Computed values

## orthorhombic CrYO₃
r2SCAN+U results
weak magnetisation μ0M: 17.3 mT

## orthorhombic MnTeO₃ [#62]
DFT (r2SCAN) results
weak magnetisation μ0M: 11.8 mT

## monoclinic MoFeF₆ [#13]
r2SCAN+U results
weak magnetisation μ0M: 8.0 mT

## LaWO3 [Pnma]
DFT (r2SCAN) results
weak magnetisation μ0M: 21.7 mT

## NaOsO3 [Pnma]
DFT (r2SCAN) results
weak magnetisation μ0M: 13.8 mT

## CaReO3 [Pnma]
DFT-PBEsol results
weak magnetisation μ0M: 13.7 mT